First-principles data

[DFT-LDA] Pd3Au2In2 in R-3m, neutral In vacancy, 28-atom cell: density of states within about 0.4 eV of the Fermi energy = 0.398 states/eV per atom
[DFT-LDA] MgZnMo2N4 in P-3m1, no. 164, P substituting for N (PN) (next to 3 Mg and 3 Mo), 1 in every 16 substituted (remark: doubtful: it includes the strain energy of another functional's geometry): energy of substitution = 3.9 eV
[DFT-LDA] Mo2VS3Se3 in Cm, no. 8, two-dimensional crystal, 1 monolayer (remark: doubtful): vacuum work function = 5.8 eV
[rSCAN] Ga2SeTe2 in Cm, no. 8, Bi substituting for Te (BiTe), 1 in every 14 substituted (remark: doubtful: it includes the strain energy of another functional's geometry): energy of substitution = 1.5 eV
[MACE-MPA-0 (machine-learned potential)] Sr4IrS6 in R-3c, no. 167: heat of formation = -1.6 eV/atom
[TM] CaHOAt in C2/m, no. 12, (010) slab, 8.3-Å-thick slab: ionisation energy = 5.6 eV
[HSE03+SOC] HfTi2C2N in I4mm, no. 107, (110) slab, 8.8-Å-thick slab: vacuum work function = 3.5 eV
[r²SCAN+D3(BJ)] Mo3WSe6S2 in Cm: mean atomic volume = 20 A^3/atom
[HSE12] FeCo4Ni in P3m1, no. 156, (11-20) slab, 4.9-Å-thick slab (remark: doubtful: the run may have ended in a false, metastable or unconverged electronic or spin state): vacuum work function = 4.2 eV
[GGA-PBEsol] BaMgAsF, thin (100)-oriented layer, thickness: approx. 11 Å, indexing: ordered cell: computed band-gap energy = 1.3 eV
[r²SCAN+rVV10] KNaSr2Br6 in R3, neutral Br vacancy (site 2 of 2), 30-atom cell, from the pure elements: formation enthalpy = 4.6 eV
[r²SCAN] NaCdPS4 in I-4, no. 82, (100) slab, 9.6-Å-thick slab: CBM depth below vacuum = 3.2 eV